Simulation summary

* Cl diffusion into the Ti(0001) surface, 1.9 chlorine atoms nm⁻², surface to subsurface (depth ≤ 2.15 Å), most stable site in each region: r²SCAN+rVV10 on rescaled rev-vdW-DF2 geometries (remark: not checked against measurements; magnetic, but relaxed without spin) overall barrier (without zero-point energy) 3.38 eV
* S diffusion from a deeper to a shallower site at Si/Ti-terminated Ti5Si3(0001), 2.1 S atoms/nm², from the most stable subsurface site within 2.15 Å of the surface to the most stable surface site: RPBE on rescaled rev-vdW-DF2 geometries (remark: not checked against measurements) overall barrier (without zero-point energy) 2.51 eV
* α-cristobalite SiO2(101) surface with a single-silanol density of 4.9 nm⁻², reaction O-Ga(NMe2)2* + H → O-Ga(NMe2)(NMeCH2)* + H2 (hydrogen abstraction by a radical; following O-H* + Ga(NMe2)3 → O-Ga(NMe2)2* + HNMe2; the grafted Ga is bonded to one O and one OH of the surface), in-plane supercell area 1.63 nm²: RPBE//r²SCAN+rVV10 (remark: not checked against measurements; includes a rearrangement after desorption) overall barrier (largest rise from any state to a later one, desorption included) 0.05 eV
* B migration toward the Si-terminated (021) face of ZrSi2 from below, axes c < a < b, 1.6 B atoms/nm², from its most stable site 2.58 to 5.16 Å deep to that up to 2.58 Å deep: r²SCAN+rVV10 on rescaled rev-vdW-DF2 geometries (remark: not checked against measurements; metastable, as a structure with a displaced host atom lies lower; the saddle leads to a state with a displaced host atom) overall barrier (without zero-point energy) 0.68 eV